First-principles data

At the DFT (PBE) level, a nanosheet of boron nitride (BN) (uniaxial strain of +2.4% parallel to the shortest primitive vector) shows a calculated smallest direct gap of 4.607 eV.
At the PBE0@PBE level, ordered In₀.₅Al₀.₅N [P3m1] (uniaxial strain ∥ [0001]: -1.5%) shows a calculated smallest direct gap of 2.500 eV. Experimentally, In0.5Al0.5N (alloy, wurtzite, P63mc) has an optical gap of 2.56 eV (film, sputtered on sapphire, degenerate n-type 10^20-10^21 cm-3, Burstein-Moss shifted).